At the r2SCAN+rVV10 level, a disordered solid solution of PbxSc1−xSe (x = 0.233) (Imm2) (remark: The cell didn't keep the structure that is given, since its atoms moved up to 3.8 Å from their sites and it was strained by 18%, so its values are those of a distorted form) shows a mixing energy per atom (ΔE_mix) of 4.7 meV/atom, an interaction parameter Ω of 0.052 eV per shared site, a density ρ of 5.48 g/cc and an excess volume over the linear Vegard interpolation between end members of 18.7 %.